crystal & symmetry & system & method & remark & result \\
\hline
Eu3Bi2S4F4 & I4/mmm, #139 & (103) slab, top layer S (out of SF), then Bi, F (out of SF) and Eu & r2SCAN+rVV10 & - & local magnetic moment of the topmost Eu atoms 6.60 μ_B \\
IrIn2 & Fddd & (010) surface, ending in half a plane of Ir2In2 over In & r2SCAN & - & E_vac − EF 4.30 eV \\
Hf2ON2 & P1, #1 & aluminum dopant on a hafnium site, site 1a at 0.3 0.04 0.75, in the growth that favours it most & r2SCAN with HSE06 band edges & further charges may be stable & defect formation enthalpy with the Fermi energy at midgap 2.25 eV \\
brownmillerite barium indate & - & lanthanum dopant on a barium site & r2SCAN with HSE06 band edges & further charges may be stable & (0/+) donor level above the valence band 2.17 eV; (0/+) donor level below the conduction band 0.02 eV \\
HfZrAu & I4mm, #107 & (001) slab, top layer Zr, then Hf & r2SCAN & - & E_vac − EF 3.81 eV \\
ZnAl0.5Ga1.5O4 & Fd-3m & random alloy & r2SCAN & - & formation enthalpy -2.23 eV per atom \\
indium tellurate (In2TeO6) & P321, #150 & (10-10) slab, top layer 2 O, then O & r2SCAN & - & outward displacement of the outermost O atoms relative to the slab centre 0.04 Å \\
YAl & Cmcm, #63 & (010) slab, top layer Y, then Al & r2SCAN & - & E_vac − EF 3.07 eV \\